Computed values

- theta-aluminum(III) oxide (space group No. 12), diffusion of interstitial S, path: the lowest for long-range travel along one line, charge 0: hybrid DFT (HSE06) (remark: not checked against measurements) migration barrier 0.05 eV, activation volume for migration (positive when the barrier increases with pressure) 2.4 Å3, dE_m/dε for in-plane biaxial strain, (001) plane (ε > 0 in tension) 45 meV/%, strain coefficient of the migration energy under uniaxial tension along [100] 19 meV/%
- reaction Ni(tmeda)Cl2* → Ni(tmeda)Cl* + Cl* on Al/Ni-terminated NiAl(110) precovered with 3.0 CH3CH(CH2)CH3 per nm², 1.64 nm² cell, tmeda: tetramethylethylenediamine: harmonic transition-state theory on RPBE//rev-vdW-DF2 (remark: the barrier may be far too high, as the path may not begin at the reactant's lowest pose; any barrier to entering the layer is left out; may be too fast, as any rise to the separated fragments isn't counted; may be bound too weakly, as this method favours another spin) decadic logarithm of the reactive sticking coefficient at 300 °C in the absence of blocking by the layer -26.9
- interstitially incorporated H in amorphous In–Ga–Sn–Zn–O (atomic ratio In:Ga:Sn:Zn = 2:1:1:2), mean over sites: HISS (remark: a learned potential made the glass; not checked against measurements; some of its traps are shallow in r2SCAN, and may ionise in a larger cell) relative energy of OH beside two trapped electrons with respect to the hydride (q = -1) -0.35 eV
- gaseous Si(NMe2)3(OEt), name: tris(dimethylamino)(ethoxy)silane: binary-encounter-Bethe (BEB) theory on G0W0 levels//ωB97X-D3(BJ) (remark: not checked against measurements) Maxwellian electron-impact ionization rate coefficient at T<sub>e</sub> = 2 eV 1.1e-15 m³/s, Maxwellian electron-impact ionization rate coefficient at T<sub>e</sub> = 3 eV 8e-15 m³/s, Maxwellian electron-impact ionization rate coefficient at T<sub>e</sub> = 5 eV 4.9e-14 m³/s, Maxwellian electron-impact ionization rate coefficient at T<sub>e</sub> = 10 eV 2.5e-13 m³/s
- CH<sub>3</sub>CH<sub>2</sub>OH* → CH<sub>3</sub>CHOH* + H* on Mo(110) already carrying 3.6 × 10¹⁴ PF<sub>3</sub>/cm², 1.12 nm² cell: RPBE//rev-vdW-DF2 (remark: any barrier to entering the layer is left out) E<sub>TS</sub> relative to the gas-phase reactant 0.58 eV
- reaction Ni(CH<sub>2</sub>CHCH<sub>2</sub>)<sub>2</sub>* → Ni(CH<sub>2</sub>CHCH<sub>2</sub>)* + CH<sub>2</sub>CHCH<sub>2</sub>* on Si-terminated NiSi<sub>2</sub>(111) whose surface already holds 5.2 CH<sub>3</sub> per nm², 1.15 nm² cell: RPBE//rev-vdW-DF2 (remark: the barrier may be too high, as the path starts above the reactants' lowest state; the saddle has no imaginary mode on a rigid slab; the reactant is unbound in this method, so this means little) activation barrier relative to the adsorbed reactant 0.36 eV
- moly disilicide (MoSi<sub>2</sub>) (space group No. 139), Ca diffusion by exchange with a vacancy, on Si's site, paired with a vacancy of Si, rich limits set by the pure elements or spontaneous vacancies, ignoring other compounds: DFT (r2SCAN) (remark: this method missed its lab check; may not be converged with the cell's size; diffusion in real samples may be far faster) activation energy of diffusion with equilibrium vacancies, Mo-rich 1.95 eV, activation energy of diffusion with equilibrium vacancies, Si-rich 2.65 eV
- Ga+P co-substituted Hf<sub>0.5</sub>Zr<sub>0.5</sub>O<sub>2</sub> with the tetragonal P42/nmc structure (cation-site fractions: 3.12% Ga, 3.12% P), stress-free, one quasi-random Hf15Zr15GaPO64 cell: DFT-PBEsol (remark: the same calculation in r2SCAN+rVV10 missed its lab check) energy relative to the polar orthorhombic Pca2_1 phase -26.3 meV per formula unit
- clean (-111)-oriented slab of monoclinic HfO<sub>2</sub>, etch step *HfBr + HBr(g) → *HfBr-Br + H (on 1 O), where Br is shared with Hf (HBr splitting its H-Br bond; once the site has reacted with 1 HBr), 1.31 nm² cell: r2SCAN+rVV10 (remark: other bonds change too; the product isn't quite the equation's) ΔZPE of reaction (separated reactants → product) 0.14 eV
- IGZO (ZnInGaO<sub>4</sub>) (space group No. 160), Ce<sub>Zn</sub> defect, ordered model, charge +2, no free-carrier scattering, 1e20 defects/cm³, averaged over directions: PBEsol (partly with r2SCAN force constants) + T-matrix and Boltzmann transport (remark: the same calculation in r2SCAN missed its lab check on dopants that give free carriers; the defect's scattering is probably a little low; the real, disordered material conducts heat much less well) κ<sub>L</sub> (300 K, boundary MFP 20 nm) 4.39 W m-1 K-1, κ<sub>L</sub> (300 K, boundary MFP 100 nm) 6.55 W m-1 K-1, κ<sub>L</sub> (300 K, boundary MFP 1000 nm) 9.39 W m-1 K-1
- ordered Hf<sub>0.5</sub>Zr<sub>0.5</sub>O<sub>2</sub> (space group No. 7), Ga<sub>Hf</sub>-W<sub>Hf</sub>, polar orthorhombic phase, Hf and Zr in alternate (001) planes, charge -2, spin 3/2, about C1 symmetry, nucleus: O with 2 Zr at 2.11 to 2.23 Å, 1 W at 2.19 Å and 1 Hf at 2.26 Å, 2.19 Å from the atom with the most spin: r2SCAN on HSE06 geometries (remark: in a test radical the isotropic part was over 25% off the all-electron value) ¹⁷O isotropic hyperfine coupling constant -6.37 MHz, anisotropic ¹⁷O hyperfine coupling constant b (A∥ = a + 2b) 1.48 MHz
- reaction Ru(CH3C(CH)CHC(CH2)CH3)* → Ru* + CH3C(CH)CHC(CH2)CH3* on Ru(10-15) precovered with 13.3 O per nm², 1.35 nm² cell: RPBE//rev-vdW-DF2 (remark: the layer rearranges into a higher form than its reference, and a lower one may exist; the search may have missed a lower arrangement of the layer) activation barrier relative to the adsorbed reactant 5.65 eV, activation barrier for the back reaction starting from separately adsorbed products 3.71 eV
- one H<sub>2</sub> molecule on free-standing trigonal-prismatic (1H) monolayer MoS<sub>2</sub> with a vacancy cluster of one Mo and all six surrounding S, dissociated and chemisorbed: RPBE-D3(0) on r2SCAN+rVV10 geometries (remark: one such state, which may not be the lowest) total m<sub>spin</sub> 4 Bohr magnetons
- the aqueous cleavage of the Si-O bond of Si(NH2)2(OH)-OSiH3 (a cluster model of silicon oxynitride) by water (helped by NH3), 3 further explicit waters, etchant at 1 mol/L, associative path: ωB97M-V/SMD//B3LYP-D4 (remark: this method missed its lab check) electronic energy ΔE of the third reaction intermediate (adduct) measured from the separated reactants -79.8 kJ mol⁻¹, electronic energy of TS4 relative to separated reactants, 2 H transfers -40.2 kJ mol⁻¹, ΔE<sub>elec</sub> of adduct IM4 relative to the isolated reactants -61.7 kJ mol⁻¹, electronic energy of the fifth transition state relative to the separated reactants (Si-O forms) -22.5 kJ/mol, ΔE<sub>el</sub>(INT5, adduct) vs. separated reactants -98.0 kJ mol⁻¹, TS6 electronic energy relative to the reactant asymptote, Si-O bond cleavage -22.8 kJ mol⁻¹
- amorphous form of Ga<sub>2</sub>O<sub>3</sub>, O atom (bonded to 3 Ga; 2.84 Å from the defect) at an O vacancy holding one H (charge -1; as H on metal; the missing O was bonded to 3 Ga; nearest metals Ga at 1.5 Å, Ga at 1.7 Å, Ga at 2.0 Å, Ga at 3.1 Å and Ga at 3.3 Å): LAK on r2SCAN geometries (remark: such values missed their lab check; a learned potential made the glass; metals trap two of the electrons) ¹⁷O NMR quadrupolar coupling parameter C_Q 4.58 MHz
- gaseous RuH2(PF3)2, name: dihydridobis(trifluorophosphine)ruthenium: binary-encounter-Bethe (BEB) theory on G0W0 levels//ωB97X-D3(BJ) (remark: not checked against measurements) Maxwellian electron-impact ionization rate coefficient at T<sub>e</sub> = 2 eV 4.5e-16 m³/s, Maxwellian electron-impact ionization rate coefficient at T<sub>e</sub> = 3 eV 3.4e-15 m³/s, Maxwellian electron-impact ionization rate coefficient at T<sub>e</sub> = 5 eV 2.1e-14 m³/s, Maxwellian electron-impact ionization rate coefficient at T<sub>e</sub> = 10 eV 1.1e-13 m³/s
- N replacing O near the interface of an amorphous Al<sub>2</sub>O<sub>3</sub> layer on amorphous InGa<sub>3</sub>Zn<sub>2</sub>O<sub>8</sub>, 5.2 Å into the amorphous Al2O3 from interface 1, at a site bonded to 4 Al: hybrid DFT (HSE06) (remark: one site in one model; a metastable level; includes a wider rearrangement of the stack; not converged with the cell's size; this method missed its lab check; includes rebonding) offset ΔQ of the potential energy minima in the configuration coordinate diagram, +5/+4 16.8 amu^½ Å
- 4H-carborundum (space group No. 186), Mg<sub>Si</sub>-Mg<sub>Si</sub>, 4H polytype, charge +1, spin 5/2, on the hexagonal site of Si and the quasi-cubic site of Si, about Cs symmetry, nucleus: C with 3 Si at 1.86 Å and 1 Mg at 2.13 Å, 3.48 Å from the atom with the most spin, mean of 2 alike: DD-PBE0 on HSE06 geometries ¹³C Fermi contact term a 6.85 MHz, dipolar part of the ¹³C hyperfine interaction, (A∥ − A<sub>iso</sub>)/2 8.76 MHz, net unpaired spin inside the atomic Voronoi polyhedron 0.465 electrons
- excess oxygen atom in a-Ti<sub>38</sub>B<sub>25</sub>N<sub>37</sub>, in one cell, at the most stable site, with nearby atoms Ti 1.98, Ti 2.00, Ti 2.04, Ti 2.15 Å away: DFT (r2SCAN) (remark: a most stable site has a host atom moved to another place, and a lower one may have been missed; a learned potential made the glass) O vibrational frequency (frozen host, lowest of three modes) 345 1/cm, partial-Hessian vibrational frequency (only the O atom displaced, middle of three modes) 457 1/cm, highest of the three O vibrational frequencies with host atoms fixed 515 1/cm
- α-cristobalite SiO2(101) with 4.9 NH2 per nm², reaction N-H* + SiH2(NEt2)2 → N-SiH2(NEt2)* + HNEt2 (first ligand exchange), 1.63 nm² cell: r2SCAN+rVV10 (remark: not checked against measurements; the surface is metastable, as it has a lower form) energy of adsorption of the unreacted species (exothermic taken as negative) -0.93 eV, E(separated products) − E(separated reactants) -0.41 eV, final-state energy with the by-product desorbed, referenced to the isolated reactants (best site found) -0.56 eV, ΔE (separated reactants → adsorbed products, before desorption) -0.79 eV, desorption energy of the gaseous byproduct 0.38 eV
- amorphous In-Zn oxide (In:Zn = 1:5), In atom (bonded to 5 O; 3.59 Å from the defect) at an O vacancy (charge 0; the missing O was bonded to 4 Zn; nearest metals Zn at 1.6 Å, Zn at 1.7 Å, Zn at 1.8 Å, Zn at 2.0 Å and Zn at 3.4 Å): LAK on r2SCAN geometries (remark: such values missed their lab check, which had only other elements; a learned potential made the glass) ¹¹⁵In NMR quadrupolar coupling parameter C_Q -152 MHz
- acetylacetone (enol) adsorbed on Si(100)-(2×1), with one Br on each dimer atom, coverage 0.85 per nm², intact: r2SCAN+rVV10 shortest nonbonded C···Br distance between adsorbate C and surface Br 3.26 Å
- capacitor stack at 0 V (film: wurtzite ZnO (0001), both electrodes: Co (0001)), 8 cation planes thick, hcp Co strained to fit the film, abrupt single-domain model: HSE06 band edges on the r2SCAN+rVV10 line-up (remark: this method missed its lab check; an electrode reconstructed; carriers spilled into the film in r2SCAN+rVV10, so barriers and fields reflect a pinned band edge, not the interface) electron barrier height for polarization directed away from the interface -0.32 eV, n-type SBH (polarization into the interface) 0.69 eV, hole barrier Φ<sub>h</sub> at the interface with negative bound polarization charge 2.86 eV, hole Schottky barrier height with polarization pointing toward the interface 1.86 eV
- Mo(CO)6* → Mo(CO)5* + CO* on the Mo/N-terminated β-Mo2N(001) surface: r2SCAN+rVV10//rev-vdW-DF2 (remark: this method puts whole depositions too far uphill) ΔE<sub>rxn</sub> (species adsorbed separately) -1.59 eV